Calculations on Pd2ZrTe4 (No. 156) with vdW-DF-cx yield a net magnetic moment of 0.00 μB per atom. Calculations on HfGe(PO4)2 (C2) with HSE06 yield a formation energy of -2.52 eV per atom. Calculations on Ga2GeSiTe2 (No. 160) with r2SCAN+rVV10 yield a formation energy of -0.27 eV per atom. Calculations on Ag2TiNbSe4 (No. 8) with r2SCAN+rVV10 yield a volume of 20.9 Å³ per atom. Calculations on Cd2In8SnSe3S13 (No. 160) with r2SCAN+rVV10 yield a volume of 23.7 Å³ per atom. Calculations on Na4MgAl2GeO8 (Pc) with r2SCAN yield a net magnetic moment of 0.00 μB per atom. With HSE06, we obtain for defect chalcopyrite cadmium thiogallate (No. 82) a computed band gap of 3.31 eV. Measurements on it find a band gap of 3.44 eV (defect chalcopyrite, 298 K). With HSE06, we obtain for metaarsenic acid (HAsO3) (No. 15) a computed least direct gap of 5.32 eV. With r2SCAN+rVV10, we obtain for Cs10Ag5MnTa4Te20 (Fddd) a shear modulus of 5 GPa and a Young's modulus of 13 GPa. Calculations on the (102) face of AcCuSb2 (No. 129) with r2SCAN+rVV10 yield a work function of 3.61 eV. Calculations on Cd19Te15Se4 (No. 143) with HSE06 yield a computed band gap of 1.33 eV. With r2SCAN, we obtain for Ca3CdO4 (No. 65) a shear modulus of 71 GPa and a Young's modulus of 179 GPa.